{"formula": "manganese zinc cobalt selenide MnZn2CoSe4", "sg": "P-42m, No. 111", "case": "uniaxial [001] strain of +1.5%, laterally clamped", "xc": "SCAN", "magnetization M [μB per atom]": 1.00}
{"formula": "tin molybdenum selenide SnMo3Se8", "sg": "R-3, No. 148", "xc": "v2-sregTM", "calculated band gap E_g [eV]": 0.00}
{"formula": "Ta2V3W", "sg": "R-3m", "xc": "revTPSS", "E_f [eV atom⁻¹]": -0.14}
{"formula": "silver indium selenide AgInSe2", "sg": "Pmn21, No. 31", "xc": "DFT-PBEsol", "compression modulus [GPa]": 51, "observed": "AgInSe2 (chalcopyrite, I-42d): bulk modulus = 42 GPa"}
{"formula": "aluminum arsenide AlAs", "case": "biaxial ε_∥ = -0.75%, (110) plane", "xc": "DFT-HSE06", "calculated minimum direct band gap [eV]": 2.928, "observed": "unstrained AlAs (zincblende, F-43m): smallest direct gap = 3.14 eV (300 K, transmission)"}
{"formula": "ordered MgGe0.5Si0.5", "sg": "Amm2, No. 38", "xc": "r2SCAN+D3(BJ)", "remark": "doubtful: it includes the strain energy of another functional's geometry", "E_f [eV atom⁻¹]": -0.06}
{"formula": "MnMoF6", "sg": "R-3", "xc": "PBEsol+SOC", "calculated band gap E_g [eV]": 0.00}
{"formula": "Ge5SSe3Te", "sg": "R3m, No. 160", "case": "6 GPa", "xc": "DFT-r2SCAN", "lowest zone-center optical phonon frequency (negative if imaginary) [cm^-1]": 50.49}